Computed values

According to DFT (r2SCAN), Sb substituting for W (next to 4 S and 2 Se) in a sheet of WSSe (8.33% Sb) has a thickness excluding van der Waals radii of 3.342 Å, a mean dopant-site bond length (CN = 6) of 2.677 Å and a relative change in area per atom of 4.216 %.
At the hybrid DFT (HSE06) level, the (11-20) surface of RbLaSe2 (R-3m) (8.8 Å film) shows an average nearest-neighbour interatomic distance of 3.025 Å, a separation of the film's two opposite outermost atomic planes of 6.909 Å and a shortest interatomic distance d_min of 2.847 Å.
At the hybrid DFT (HSE06) level, substitutional Te on the Bi site (next to 4 Bi and 4 La) in Bi2GaLa (P6/mmm, #191) (on 1 of 24 sublattice sites) shows a density of states within about 0.4 eV of the Fermi energy of 0.213 states/eV per atom.
At the DFT (PBEsol) level, the (100) surface of Fe2Zr2CSi2 (C2/m) (7.9 Å film) shows a density of states within about 0.2 eV of the Fermi energy of 0.649 states/eV per atom, a spin polarization near the Fermi level of -2.79 % and a highest spin moment of any atom of 1.615 Bohr magnetons.